Simulation summary

Bi6SeO12 in R-3 by r2SCAN → ΔE_f -1.1 eV atom⁻¹